formula  method  energy from the start [eV]
Si: silicon with 1 P added and 3 Si removed, in charge state +1, structure 6fa504  Ours   (PBEsol)  -0.15
HfO2: monoclinic HfO2 with 2 C and 2 F added, and 2 O removed, structure 927f59  Ours   (PBEsol)  -0.17